Q: What does DFT (PBEsol) give for Nb_Na^{×} in rhombohedral NaLiTaNbO6 (No. 146) (40-atom cell, from the pure elements)?
A: The formation energy is 2.97 eV.

Q: What does PET-OMAD-S (machine-learned potential) give for Va_K^{×} in cubic KSc3VP4 (No. 215) (36-atom cell, from the pure elements)?
A: The formation energy is 1.98 eV.